## Al$_{5}$PSb$_{2}$As$_{2}$ (Cm)
DFT-PBEsol results
mean electron mass: 0.34 electron masses

## monoclinic Nb6C5 (C2/m), (110) surface, 9.0 Å film
PET-OMAD-S (machine-learned potential) results
surface energy: 2.80 J/m²

## (11-20)-oriented InGaSbAs surface (R3m), 4.4 Å film
MACE-MPA-0 (machine-learned potential) results
surface energy: 0.30 J/m²

## Co2PtPd (Pmmm)
DFT-PBE results
volume: 13.4 Å³ per atom